DFT results

Compound; Case; Method; Remark; A_iso(C-13) at the site of maximum spin density, q = -1 [MHz]
interstitial O atom close to the interface between SiO2 and 4H-SiC(11-20); distance to interface 1 = 0.8 Å, in a-SiO2, CN(Si) = 2 at q = +1, CN(Si) = 2 at q = -2; HSE06; "one site in one model; its rebonding leaves an atom further out short of a bond; the defect moves or rebonds away from this site; its depth differs with its charge; this method missed its lab check"; 96.1